DFT results

Compound  Case  Theory  Remark  Change in adsorption energy from the clean surface (positive if weaker) [eV]
COOH adsorbed on Mo(321) precovered with 1.2 PhEt per nm²  1.67 nm² cell, PhEt: ethylbenzene  r²SCAN+rVV10//rev-vdW-DF2  the same calculation in rev-vdW-DF2 missed its lab check on clean surfaces; the clean surface's cell may differ in width  -0.05